DFT results

When an excess Ca atom in non-crystalline SiO$_{2}$ (charge +2, mean over cells' lowest sites) is calculated with r2SCAN (remark: this method missed its lab check; a learned potential made the glass), the separation of the calcium atom from its closest neighbor is 2.41 Å.